Computed values

We ran DFT (PBEsol) on a neutral Pt-site vacancy (V_Pt) (11-fold site) in ScPt5Si (P4/mmm) (28-atom host supercell) and found that its density of electronic states g(E) within roughly 0.4 eV on either side of the Fermi level is 0.343 states/eV per atom.

When an As atom occupying a Si lattice site (As_Si) in ZrCoSi (P4/nmm) (1-in-8 replacement) is calculated with r2SCAN+rVV10, the density of electronic states g(E) within roughly 0.4 eV on either side of the Fermi level is 0.610 states/eV per atom.

When MgYHgIn (Imm2) is calculated with DFT-LDA, the density of electronic states g(E) within roughly 0.4 eV on either side of the Fermi level is 0.330 states/eV per atom.

When LiY (Cmmm) is calculated with DFT (r2SCAN), the density of electronic states g(E) within roughly 0.4 eV on either side of the Fermi level is 1.126 states/eV per atom.

When a N atom occupying a B lattice site (N_B) (9-fold site) in Ba2Pd5B4 (C2/m) (1-in-12 replacement) is calculated with SOGGA, the density of electronic states g(E) within roughly 0.4 eV on either side of the Fermi level is 0.288 states/eV per atom.

When a P atom occupying a Si lattice site (P_Si) (site 5 of 7) in Si7C (Pm) (doped with 7.14% phosphorus) is calculated with DFT (r2SCAN), the density of electronic states g(E) within roughly 0.4 eV on either side of the Fermi level is 0.190 states/eV per atom.

When a neutral La-site vacancy (V_La) in LaIr3Ni2 (P6/mmm) (36-atom host supercell) is calculated with BEEF-vdW, the density of electronic states g(E) within roughly 0.4 eV on either side of the Fermi level is 1.069 states/eV per atom.

When Pd substituting for Pt (site 3 of 3) in Co3Pt5 (P4/mmm) (20% Pd) is calculated with r2SCAN-L, the density of electronic states g(E) within roughly 0.4 eV on either side of the Fermi level is 0.978 states/eV per atom, the degree of spin polarisation around EF is -55.78 %, the net spin magnetisation per cell is 7.648 Bohr magnetons and the maximum local spin moment is 2.059 Bohr magnetons.

When a Hg atom occupying an In lattice site (Hg_In) in InBi (P-6m2) (1-in-18 replacement) is calculated with r2SCAN+SOC (remark: doubtful: the cells may differ in a second way, such as a distortion that only some of them made, so their differences needn't come from the stated change), the density of electronic states g(E) within roughly 0.4 eV on either side of the Fermi level is 0.488 states/eV per atom.

We ran DFT (PBEsol) on a Li atom occupying a Mg lattice site (Li_Mg) (next to 2 Ag, 9 Mg and 3 Rh) in Mg3RhAg (C2/c) (1-in-18 replacement) and found that its density of electronic states g(E) within roughly 0.4 eV on either side of the Fermi level is 0.390 states/eV per atom.

We ran DFT (r2SCAN) on a Nb atom occupying a vanadium lattice site (Nb_V) (6-fold site) in V3Mo3B4 (C2) (1-in-9 replacement) and found that its density of electronic states g(E) within roughly 0.4 eV on either side of the Fermi level is 0.418 states/eV per atom.

We ran OFR2 on a Ru atom occupying a Ni lattice site (Ru_Ni) (site 1 of 2) in La4Ni3O8 (I4/mmm) (1-in-6 replacement) and found that its density of electronic states g(E) within roughly 0.4 eV on either side of the Fermi level is 0.246 states/eV per atom, its degree of spin polarisation around EF is -56.31 %, its net spin magnetisation per cell is 5.876 Bohr magnetons and its maximum local spin moment is 1.221 Bohr magnetons.

We ran vdW-DF3-opt2 on C substituting for N (site 2 of 2) in Hf5N4 (R-3m) (1 in 16) and found that its density of electronic states g(E) within roughly 0.4 eV on either side of the Fermi level is 0.417 states/eV per atom.

We ran hybrid DFT (HSE06) on La5Sn3Br (P6_3/mcm) and found that its density of electronic states g(E) within roughly 0.4 eV on either side of the Fermi level is 0.659 states/eV per atom.

When Hf substituting for Y (8-fold site) in Y5Ge3 (P63/mcm) (1 in 20) is calculated with r2SCAN+SOC, the density of electronic states g(E) within roughly 0.4 eV on either side of the Fermi level is 0.566 states/eV per atom.

When a neutral Nb-site vacancy (V_Nb) (site 2 of 3) in Ti4Nb3 (P2_1/m) (28-atom host supercell) is calculated with DFT (r2SCAN), the density of electronic states g(E) within roughly 0.4 eV on either side of the Fermi level is 1.383 states/eV per atom.

We ran hybrid DFT (HSE06) on a neutral Ni-on-Ti antisite in Ti2Ni3Cu3 (R32) (32-atom cell) and found that its density of electronic states g(E) within roughly 0.4 eV on either side of the Fermi level is 0.411 states/eV per atom.

We ran HSEsol on a neutral Hf-on-Mn antisite in Hf2Mn3Ga (R-3m) (24-atom cell) and found that its density of electronic states g(E) within roughly 0.4 eV on either side of the Fermi level is 0.508 states/eV per atom.

We ran DFT (PBEsol) on Pt substituting for Au in Mg2Y3Au2AgIn (Cm) (1 in 6) and found that its density of electronic states g(E) within roughly 0.4 eV on either side of the Fermi level is 0.662 states/eV per atom.

We ran DFT (r2SCAN) on Hf substituting for La in orthorhombic LaFeO3 (Pnma) (1 in 8) and found that its density of electronic states g(E) within roughly 0.4 eV on either side of the Fermi level is 0.230 states/eV per atom, its degree of spin polarisation around EF is -88.89 %, its net spin magnetisation per cell is 39 Bohr magnetons and its maximum local spin moment is 4.015 Bohr magnetons.

When a neutral Ti-site vacancy (V_Ti) in TiPd2Zn3 (P4mm) (24-atom host supercell) is calculated with HSE12s, the density of electronic states g(E) within roughly 0.4 eV on either side of the Fermi level is 0.335 states/eV per atom, the degree of spin polarisation around EF is 2.41 %, the net spin magnetisation per cell is 3.483 Bohr magnetons and the maximum local spin moment is 0.911 Bohr magnetons.

When TiN (Pm-3m) is calculated with DFT (PBEsol), the density of electronic states g(E) within roughly 0.4 eV on either side of the Fermi level is 0.792 states/eV per atom.

We ran rMS-RPBEl on Bi4SO3Te2 (C222) and found that its density of electronic states g(E) within roughly 0.4 eV on either side of the Fermi level is 0.118 states/eV per atom.

We ran hybrid DFT (HSE06) on a Hf atom occupying a Zr lattice site (Hf_Zr) (10-fold site) in Zr2CuSi4 (Cmcm) (doped with 12.5% hafnium) and found that its density of electronic states g(E) within roughly 0.4 eV on either side of the Fermi level is 0.208 states/eV per atom.